First-principles data

When the band of the Hf-O stretch of O bonded to Hf and Si (mixed with the motion of the slab's own bonds; one mode per cell) at the reacting site after the step O-H* + Hf(NEtMe)4 → O-Hf(NEtMe)3* + HNEtMe on OH/H-terminated Si(100)-(2×1) (one of each per dimer, all OH on the same side of the dimer row) (1.2 nm² surface cell) is calculated with r2SCAN+rVV10 (remark: the product may have lower forms), the harmonic wavenumber is 472 cm-1 and the harmonic wavenumber with D in place of H is 474 cm-1. When Ca on Hf's site next to interstitial H in monoclinic HfO2 (space group P21/c) (charge -1, C1 symmetry, local vibrational mode: the 2nd highest of 3, a bend or wag of H across its bond to O) is calculated with PBEsol at r2SCAN's lattice, the harmonic wavenumber is 1285 cm-1. When a complex of a C substitutional on O and a N substitutional on O (C_O–N_O) in alpha-Al2O3 (charge +3, C1 symmetry, local vibrational mode: the highest of 2, shared by the defect's C and N) is calculated with r2SCAN (remark: its lab check passed, but had no case like this), the harmonic wavenumber is 1501 cm-1, the harmonic wavenumber (¹⁵N in place of ¹⁴N at the defect's N) is 1479 cm-1 and the harmonic wavenumber (¹³C in place of ¹²C at the defect's C) is 1470 cm-1. When the band of the symmetric C-H stretch of CH3 bonded to Si (2 modes per cell) at the reacting site after the step O-H* + SiMe3Cl → O-SiMe2Cl* + CH4 on amorphous SiO2 with 4.1 OH per nm² (1.5 nm² cell) is calculated with r2SCAN+rVV10 (remark: such values missed their lab check in r2SCAN+rVV10; one small patch, and a learned potential made the glass; the product may have lower forms), the harmonic wavenumber (intensity-weighted mean) is 3023 cm-1, the anharmonic wavenumber (Morse estimate) is 2897 cm-1 and the harmonic wavenumber with D in place of H is 2172 cm-1. When a complex of a N substitutional on O and a Si substitutional on In (N_O–Si_In) in bixbyite In2O3 (charge 0, C1 symmetry, local vibrational mode: the 2nd highest of 7 found about its light atoms, mainly a stretch of O-Si) is calculated with PBEsol at r2SCAN's lattice (remark: its lab check passed, but had no case like this; the structure may be metastable in r2SCAN), the harmonic wavenumber is 700 cm-1. When the band of the O-H stretch of hydrogen-bonded OH2 bonded to Al (the 2nd highest in wavenumber of 6 such; one mode per cell) on OH/H2O-terminated AlN(0001) (3:1 ratio, all surface Al atoms capped) (1.0 nm² surface cell) is calculated with r2SCAN+rVV10 (remark: the slab has an unscreened polarization field; noisy force constants), the harmonic wavenumber is 3060 cm-1 and the harmonic wavenumber with D in place of H is 2233 cm-1. When the band of the antisymmetric Hf-Cl stretch of Cl bonded to Hf (2 modes per cell) at the reacting site after the step Ge-H* + HfCl4 → Ge-HfCl3* + HCl on Ge(111), with one H on each top Ge atom (1.2 nm² cell) is calculated with PBEsol (remark: the product may have lower forms), the harmonic wavenumber (intensity-weighted mean) is 394 cm-1. When a complex of a C substitutional on Si and a Ti substitutional on Si (C_Si–Ti_Si) in beta-Si3N4 (charge +1, C1 symmetry, local vibrational mode: the 2nd highest of 2) is calculated with PBEsol at r2SCAN's lattice, the harmonic wavenumber is 1274 cm-1. We ran ωB97X-D3(BJ) on gaseous PdO(OH) (name: hydroxooxopalladium) and found that its harmonic wavenumber (mode 1 of 6 in ascending order) is 132 cm-1, its harmonic wavenumber (mode 2 of 6 in ascending order) is 177 cm-1, its harmonic wavenumber (mode 3 of 6 in ascending order) is 622 cm-1, its harmonic wavenumber (mode 4 of 6 in ascending order) is 642 cm-1, its harmonic wavenumber (mode 5 of 6 in ascending order) is 727 cm-1 and its harmonic wavenumber (mode 6 of 6 in ascending order) is 3901 cm-1. When gaseous AlBr2I⁻ (doublet, anion of: dibromoiodoaluminium) is calculated with ωB97X-D3(BJ), the harmonic wavenumber (mode 1 of 6 in ascending order) is 66 cm-1, the harmonic wavenumber (mode 2 of 6 in ascending order) is 72 cm-1, the harmonic wavenumber (mode 3 of 6 in ascending order) is 113 cm-1, the harmonic wavenumber (mode 4 of 6 in ascending order) is 281 cm-1, the harmonic wavenumber (mode 5 of 6 in ascending order) is 352 cm-1 and the harmonic wavenumber (mode 6 of 6 in ascending order) is 376 cm-1. When a complex of the H interstitial and the H interstitial (H_i–H_i) in zircon-type HfSiO4 (charge -2, C2 symmetry, local vibrational mode: the highest of 4, shared by the defect's H and H) is calculated with HSE06 at r2SCAN's lattice, the harmonic wavenumber is 2150 cm-1. When a complex of a Hf vacancy defect and the H interstitial (Vac_Hf–H_i) in monoclinic HfZrO4 (space group Pc, #7) (polar orthorhombic phase, Hf and Zr in alternate (001) planes, charge -3, C1 symmetry, local vibrational mode: the 2nd highest of 2, a bend or wag of H across its bond to O) is calculated with r2SCAN, the harmonic wavenumber is 848 cm-1 and the harmonic wavenumber (¹⁸O in place of ¹⁶O at an O 0.97 Å from the defect's H) is 843 cm-1. We ran RPBE at r2SCAN's lattice on a complex of a P substitutional on Si and the H interstitial (P_Si–H_i) in 4H-SiC (4H polytype, charge 0, Cs symmetry, local vibrational mode: the 2nd highest of 5) and found that its harmonic wavenumber is 1466 cm-1.